When NaAg3HfS4 (P-43m) is calculated with MACE-MPA-0 (machine-learned potential), the E<sub>form</sub> is -0.76 eV/atom.

We ran mBEEF on SrLiTeF (P4/nmm) and found that its E<sub>form</sub> is -2.52 eV/atom.

When tetragonal Sc<sub>4</sub>FeZn<sub>3</sub> (P4/mmm) is calculated with MS1, the E<sub>form</sub> is -0.35 eV/atom.

We ran PBEsol on TaRuNiSi3 (R3m) and found that its E<sub>form</sub> is -0.39 eV/atom.

When Hf2Fe2Ir4CoNi3Ga4 (Fmm2) is calculated with PET-OMat-S (machine-learned potential), the E<sub>form</sub> is -0.46 eV/atom.

We ran SCAN on triclinic BaLi<sub>2</sub>SiS<sub>3</sub>Se (P1) (remark: doubtful: it includes the strain energy of another functional's geometry) and found that its E<sub>form</sub> is -1.56 eV/atom.

We ran MACE-MPA-0 (machine-learned potential) on tetragonal W<sub>3</sub>NP (I4/mcm) and found that its E<sub>form</sub> is -0.03 eV/atom.

We ran r2SCAN on tetragonal TaVSi (P4/nmm) and found that its E<sub>form</sub> is -0.63 eV/atom.

We ran PET-OMAD-S+D3(BJ) (machine-learned potential) on Sb2STe2 (Cm) and found that its E<sub>form</sub> is -0.15 eV/atom.

We ran r2SCAN on tetragonal WRh<sub>2</sub>Al<sub>3</sub> (P4/mmm) and found that its E<sub>form</sub> is -0.71 eV/atom.

When PtPdNi6Si4 (Pm) is calculated with PET-OMat-S (machine-learned potential), the E<sub>form</sub> is -0.55 eV/atom.

When orthorhombic MnFeIn (Pnma) is calculated with N12 (remark: doubtful: it includes the strain energy of another functional's geometry), the E<sub>form</sub> is 0.21 eV/atom.

When orthorhombic Zr<sub>5</sub>Ga<sub>6</sub> (Cmmm) is calculated with r2SCAN, the E<sub>form</sub> is -0.69 eV/atom.

When monoclinic Zr<sub>4</sub>Ir<sub>4</sub>Si<sub>3</sub>Ge (Pm) is calculated with PET-OMat-S (machine-learned potential), the E<sub>form</sub> is -1.07 eV/atom.

We ran HSE06 on orthorhombic KNa<sub>2</sub>Bi (Pmmn) (remark: doubtful: it includes the strain energy of another functional's geometry) and found that its E<sub>form</sub> is -0.44 eV/atom.

When orthorhombic Cu<sub>3</sub>Ag<sub>2</sub>Zn (Cmmm) is calculated with MACE-MPA-0 (machine-learned potential) (remark: doubtful: it relaxed to a cell whose proportions differ from the given one's by over 8%), the E<sub>form</sub> is 0.04 eV/atom.

We ran PBEsol on monoclinic Cu<sub>2</sub>SiSe<sub>3</sub> (Cc) and found that its E<sub>form</sub> is -0.28 eV/atom.

When monoclinic Zr<sub>4</sub>Se<sub>2</sub>TeS<sub>5</sub> (Cm) is calculated with r2SCAN+SOC (remark: doubtful: it includes the strain energy of another functional's geometry), the E<sub>form</sub> is -1.66 eV/atom.

When LaLuAl2O6 (P4/mmm) is calculated with OFR2, the E<sub>form</sub> is -3.31 eV/atom.

When tetragonal NbMo<sub>5</sub>Ir<sub>2</sub> (P-4m2) is calculated with SevenNet-l3i5 (machine-learned potential), the E<sub>form</sub> is -0.22 eV/atom.

When FeSe2I (C2/m) is calculated with r2SCAN (remark: doubtful: it includes the strain energy of another functional's geometry), the E<sub>form</sub> is -0.07 eV/atom.

We ran r2SCAN on monoclinic Ga<sub>5</sub>AlN<sub>2</sub>Sb<sub>4</sub> (C2) and found that its E<sub>form</sub> is -0.18 eV/atom.

We ran OFR2 on monoclinic Tl<sub>3</sub>CdBi (P2<sub>1</sub>/m) and found that its E<sub>form</sub> is 0.03 eV/atom.

We ran PBEsol on Na2ZnCdAs2 (P-4m2) and found that its E<sub>form</sub> is -0.35 eV/atom.

When hexagonal CsCuSe (P6<sub>3</sub>/mmc) is calculated with PBEsol, the E<sub>form</sub> is -0.65 eV/atom.

We ran LDA on rhombohedral BiSnPS<sub>6</sub> (R3) (remark: doubtful: it includes the strain energy of another functional's geometry) and found that its E<sub>form</sub> is -0.29 eV/atom.

When trigonal Au<sub>2</sub>In<sub>2</sub>Bi (P-3m1) is calculated with PBEsol, the E<sub>form</sub> is -0.12 eV/atom.

We ran r2SCAN+rVV10 on monoclinic Ni<sub>3</sub>CuSn<sub>3</sub> (Cm) and found that its E<sub>form</sub> is -0.07 eV/atom.

When orthorhombic TiVO<sub>4</sub> (Pmmm) is calculated with PBEsol, the E<sub>form</sub> is -2.78 eV/atom.

We ran r2SCAN+SOC on Au3Sn (Pmmn) (remark: doubtful: it includes the strain energy of another functional's geometry) and found that its E<sub>form</sub> is 0.00 eV/atom.

When rhombohedral Cu<sub>4</sub>GeTe<sub>5</sub> (R-3m) is calculated with r2SCAN, the E<sub>form</sub> is 0.03 eV/atom.

We ran SCAN+rVV10 on Sc6PtSe2 (P-62m) (remark: doubtful: it includes the strain energy of another functional's geometry) and found that its E<sub>form</sub> is -1.14 eV/atom.